Simulation summary

rock-salt SnSe in Fm-3m by LAK (remark: doubtful: the k-points may have missed a band edge, or a crossing of bands) → calculated widest DOS gap near the Fermi level EF 0.353 eV, calculated E_gap (HOMO-LUMO) 0.353 eV; vs experiment: SnSe (Pnma): band gap = 0.92 eV (single crystal, grown by chemical vapour transport)
Janus PtSSe in P3m1, nanosheet, thickness of 2 layers by LDA (remark: doubtful) → electron affinity χ 5.57 eV
fluorite cadmium fluoride, (110) surface plane, t_film = 3.8 Å by PBEsol → electron affinity χ 4.57 eV; vs experiment: CdF2 (fluorite, Fm-3m): electron affinity = 4 eV (single crystal, photoemission yield)
InSb3Se3Te3, neutral Te on the Se site (site 1 of 3) in a sheet, cell size N_atoms = 20 by HSE06@PBE (remark: doubtful) → VBM depth below vacuum 5.45 eV
Zr8CN7 in C2/m by PBE → length of lattice vector a 21.37 angstrom, lattice constant b 3.259 angstrom, length of lattice vector c 5.649 angstrom, interaxial angle β in the conventional cell 95.06 °
defect chalcopyrite cadmium indium selenide by PBE (remark: doubtful) → total (electronic + ionic) dielectric constant 11.3
Li6SbAs in R-3m, neutral As vacancy, 32-atom cell by PBE (remark: doubtful) → calculated widest DOS gap near the Fermi level EF 0.332 eV
BiSb3Se3Te3 in Cm by r2SCAN+D3(BJ) → mixing enthalpy with respect to C2/m Sb4Se3Te3 and C2/m Bi4Se3Te3 -0.633 meV/atom